Relaxed structures from a DFT study of SiCl2 adsorbed on Ru/Si-terminated CsCl-type RuSi(110) precovered with 14.4 Si per nm²

They can include metastable forms and reference structures, such as a clean host or a free molecule. Learned potentials proposed many of the starting structures, and made any amorphous part.

A slab (Cl2Ru32Si47), relaxed in rev-vdW-DF2 with the first 32 atoms held:
81
Lattice="10.1525 0 0 -3.3842 9.5719 0 0 0 25" pbc="T T F"
Ru 0.846 1.196 6
Si 3.384 1.196 6
Ru 5.922 1.196 6
Si 8.46 1.196 6
Si 0 3.59 6
Ru 2.538 3.59 6
Si 5.076 3.59 6
Ru 7.614 3.59 6
Ru -0.846 5.982 6
Si 1.692 5.982 6
Ru 4.23 5.982 6
Si 6.768 5.982 6
Si -1.692 8.375 6
Ru 0.846 8.375 6
Si 3.384 8.375 6
Ru 5.922 8.375 6
Si 0 0 8.072
Ru 2.538 0 8.072
Si 5.076 0 8.072
Ru 7.614 0 8.072
Ru -0.846 2.393 8.072
Si 1.692 2.393 8.072
Ru 4.23 2.393 8.072
Si 6.768 2.393 8.072
Si -1.692 4.786 8.072
Ru 0.846 4.786 8.072
Si 3.384 4.786 8.072
Ru 5.922 4.786 8.072
Ru -2.538 7.179 8.072
Si 0 7.179 8.072
Ru 2.538 7.179 8.072
Si 5.076 7.179 8.072
Si 3.363 1.174 10.127
Ru 5.911 1.204 10.146
Ru 2.532 3.578 10.135
Si 5.048 3.551 10.109
Ru 7.609 3.599 10.116
Ru 4.223 5.98 10.138
Si -1.711 8.347 10.128
Ru 0.839 8.375 10.13
Ru 0.855 1.172 10.156
Si 8.499 1.245 10.158
Si 0.039 3.638 10.157
Ru -0.88 6.003 10.184
Si 1.738 6.018 10.154
Si 6.749 5.969 10.162
Ru 5.938 8.348 10.18
Si 3.428 8.418 10.167
Si 5.034 0.024 12.12
Si 8.386 4.809 12.135
Si 0.096 7.16 12.145
Si 0.023 0.012 12.183
Ru 7.748 0.174 12.211
Ru 4.087 2.253 12.245
Si 1.664 2.358 12.226
Si 6.803 2.389 12.157
Ru -0.762 2.602 12.178
Ru 5.781 4.629 12.184
Si 3.395 4.778 12.181
Ru 0.999 4.937 12.211
Si 5.03 7.119 12.215
Ru 2.633 7.386 12.222
Ru -0.957 9.388 12.246
Ru 7.422 7.037 12.464
Si 5.482 3.175 14.245
Si 6.965 5.147 14.328
Si -1.115 7.873 14.272
Si 3.618 0.304 14.38
Si 9.139 0.269 14.428
Si 0.448 2.132 14.445
Si -1.066 3.97 14.378
Si 0.266 5.893 14.444
Si 2.419 8.904 14.386
Si 7.063 1.303 14.45
Si 3.064 2.622 14.535
Si 2.414 5.021 14.476
Si 3.72 6.958 14.503
Si 6.118 7.419 14.723
Si -2.369 7.81 16.307
Cl -1.656 6.295 17.545
Cl -2.36 9.546 17.456

A slab (Cl2Ru32Si47), relaxed in rev-vdW-DF2 with the first 32 atoms held:
81
Lattice="10.1525 0 0 -3.3842 9.5719 0 0 0 25" pbc="T T F"
Ru 0.846 1.196 6
Si 3.384 1.196 6
Ru 5.922 1.196 6
Si 8.46 1.196 6
Si 0 3.59 6
Ru 2.538 3.59 6
Si 5.076 3.59 6
Ru 7.614 3.59 6
Ru -0.846 5.982 6
Si 1.692 5.982 6
Ru 4.23 5.982 6
Si 6.768 5.982 6
Si -1.692 8.375 6
Ru 0.846 8.375 6
Si 3.384 8.375 6
Ru 5.922 8.375 6
Si 0 0 8.072
Ru 2.538 0 8.072
Si 5.076 0 8.072
Ru 7.614 0 8.072
Ru -0.846 2.393 8.072
Si 1.692 2.393 8.072
Ru 4.23 2.393 8.072
Si 6.768 2.393 8.072
Si -1.692 4.786 8.072
Ru 0.846 4.786 8.072
Si 3.384 4.786 8.072
Ru 5.922 4.786 8.072
Ru -2.538 7.179 8.072
Si 0 7.179 8.072
Ru 2.538 7.179 8.072
Si 5.076 7.179 8.072
Ru 0.857 1.204 10.143
Ru 5.901 1.203 10.148
Ru 2.56 3.591 10.132
Si 5.104 3.618 10.147
Ru 7.616 3.588 10.121
Ru 4.236 5.982 10.141
Si 6.797 6.025 10.139
Ru 0.833 8.377 10.121
Ru 5.942 8.377 10.133
Si 8.423 1.144 10.155
Si 3.413 1.231 10.169
Si -0.019 3.536 10.159
Si 1.65 5.923 10.168
Ru -0.87 5.994 10.181
Si 3.342 8.319 10.151
Si -1.678 8.409 10.175
Si 0.03 0.053 12.19
Ru 2.628 0.091 12.224
Ru 9.154 2.239 12.199
Si 1.736 2.348 12.186
Si 6.745 2.403 12.172
Ru 0.778 4.564 12.215
Si -1.643 4.713 12.178
Si 3.415 4.821 12.204
Ru 6.038 4.924 12.193
Ru 2.369 7.029 12.185
Si -0.069 7.243 12.168
Si 5.062 7.151 12.175
Ru 4.126 9.391 12.178
Si 1.714 9.547 12.184
Ru 4.309 2.564 12.272
Ru -2.535 7.383 12.331
Si 7.534 5.865 14.256
Si 6.558 0.467 14.403
Si 4.344 1.237 14.443
Si -0.158 1.37 14.422
Si -0.35 5.037 14.448
Si 3.23 6.108 14.437
Si 1.053 6.914 14.411
Si 7.871 2.404 14.467
Si 1.228 3.298 14.495
Si 6.099 4.061 14.514
Si 4.422 8.113 14.482
Si 6.747 8.366 14.541
Si 3.721 3.575 14.553
Si -0.229 8.874 14.572
Si -1.833 8.582 16.232
Cl 1.258 0.643 17.489
Cl -1.425 6.974 17.488

A slab (Cl2Ru32Si47), relaxed in rev-vdW-DF2 with the first 32 atoms held:
81
Lattice="10.1525 0 0 -3.3842 9.5719 0 0 0 25" pbc="T T F"
Ru 0.846 1.196 6
Si 3.384 1.196 6
Ru 5.922 1.196 6
Si 8.46 1.196 6
Si 0 3.59 6
Ru 2.538 3.59 6
Si 5.076 3.59 6
Ru 7.614 3.59 6
Ru -0.846 5.982 6
Si 1.692 5.982 6
Ru 4.23 5.982 6
Si 6.768 5.982 6
Si -1.692 8.375 6
Ru 0.846 8.375 6
Si 3.384 8.375 6
Ru 5.922 8.375 6
Si 0 0 8.072
Ru 2.538 0 8.072
Si 5.076 0 8.072
Ru 7.614 0 8.072
Ru -0.846 2.393 8.072
Si 1.692 2.393 8.072
Ru 4.23 2.393 8.072
Si 6.768 2.393 8.072
Si -1.692 4.786 8.072
Ru 0.846 4.786 8.072
Si 3.384 4.786 8.072
Ru 5.922 4.786 8.072
Ru -2.538 7.179 8.072
Si 0 7.179 8.072
Ru 2.538 7.179 8.072
Si 5.076 7.179 8.072
Ru 0.827 1.206 10.142
Si 3.424 1.235 10.144
Ru 5.918 1.192 10.137
Ru 2.542 3.589 10.126
Ru -0.862 5.982 10.149
Ru 0.873 8.336 10.126
Si 3.376 8.329 10.15
Si -1.669 8.408 10.125
Ru 5.917 8.38 10.12
Si 8.426 1.168 10.171
Si -0.029 3.553 10.154
Si 5.093 3.609 10.162
Ru 7.576 3.61 10.158
Si 1.671 5.936 10.189
Ru 4.247 5.967 10.176
Si 6.778 6.022 10.171
Ru 2.637 0.051 12.144
Si 1.737 9.527 12.129
Si 0.029 0.061 12.202
Si 1.719 2.342 12.164
Ru 9.151 2.303 12.227
Si 6.732 2.403 12.247
Ru 4.282 2.496 12.214
Ru 0.759 4.615 12.197
Si -1.667 4.757 12.172
Si 3.371 4.758 12.205
Si -0.012 7.195 12.172
Si 5.08 7.195 12.205
Ru -2.504 7.348 12.202
Ru 4.153 9.44 12.198
Ru 6.019 4.923 12.348
Ru 2.454 7.018 12.287
Si 7.491 5.881 14.188
Si 6.593 0.601 14.404
Si 4.241 0.965 14.374
Si -0.045 1.339 14.443
Si 1.22 3.324 14.422
Si -0.332 5.058 14.441
Si 3.579 3.145 14.549
Si 1.076 6.925 14.496
Si -2.956 8.378 14.477
Si 4.72 8.427 14.509
Si -0.554 8.701 14.465
Si 8.022 2.453 14.562
Si 3.425 6.513 14.586
Si 5.192 4.83 14.721
Si 6.801 3.805 16.176
Cl 5.952 2.352 17.444
Cl 7.935 4.948 17.513

A slab (Cl2Ru32Si47), relaxed in rev-vdW-DF2 with the first 32 atoms held:
81
Lattice="10.1525 0 0 -3.3842 9.5719 0 0 0 25" pbc="T T F"
Ru 0.846 1.196 6
Si 3.384 1.196 6
Ru 5.922 1.196 6
Si 8.46 1.196 6
Si 0 3.59 6
Ru 2.538 3.59 6
Si 5.076 3.59 6
Ru 7.614 3.59 6
Ru -0.846 5.982 6
Si 1.692 5.982 6
Ru 4.23 5.982 6
Si 6.768 5.982 6
Si -1.692 8.375 6
Ru 0.846 8.375 6
Si 3.384 8.375 6
Ru 5.922 8.375 6
Si 0 0 8.072
Ru 2.538 0 8.072
Si 5.076 0 8.072
Ru 7.614 0 8.072
Ru -0.846 2.393 8.072
Si 1.692 2.393 8.072
Ru 4.23 2.393 8.072
Si 6.768 2.393 8.072
Si -1.692 4.786 8.072
Ru 0.846 4.786 8.072
Si 3.384 4.786 8.072
Ru 5.922 4.786 8.072
Ru -2.538 7.179 8.072
Si 0 7.179 8.072
Ru 2.538 7.179 8.072
Si 5.076 7.179 8.072
Ru 0.855 1.197 10.133
Si 3.403 1.231 10.119
Ru 2.542 3.588 10.141
Ru 7.6 3.592 10.12
Si -1.664 8.41 10.132
Ru 0.847 8.369 10.123
Ru 5.93 8.376 10.12
Si 8.421 1.142 10.153
Ru 5.898 1.205 10.173
Si -0.023 3.538 10.169
Si 5.093 3.625 10.156
Si 1.658 5.934 10.159
Ru -0.853 5.973 10.17
Ru 4.24 5.977 10.156
Si 6.802 6.02 10.174
Si 3.364 8.325 10.157
Si 6.706 2.478 12.15
Si 0.037 0.051 12.193
Ru 2.649 0.157 12.185
Ru 9.151 2.24 12.169
Si 1.691 2.376 12.25
Ru 0.753 4.589 12.244
Si -1.671 4.732 12.181
Si 3.341 4.809 12.185
Ru 6.036 4.918 12.246
Ru 2.385 7.02 12.213
Si -0.028 7.223 12.182
Si 5.102 7.152 12.167
Ru -2.462 7.39 12.239
Ru 4.161 9.364 12.212
Si 1.74 9.504 12.173
Ru 4.256 2.599 12.293
Si 4.127 1.069 14.215
Si 7.547 6 14.324
Si 6.348 0.17 14.443
Si -0.236 1.318 14.437
Si 7.725 2.047 14.364
Si -0.378 5.256 14.425
Si 3.278 6.161 14.414
Si 4.197 3.765 14.481
Si 1.076 7.099 14.482
Si 4.622 8.098 14.475
Si 7.101 8.404 14.536
Si -0.664 8.809 14.496
Si 0.86 3.35 14.571
Si 6.469 4.032 14.68
Si 2.607 3.401 16.143
Cl 2.454 1.702 17.349
Cl 2.614 4.967 17.526
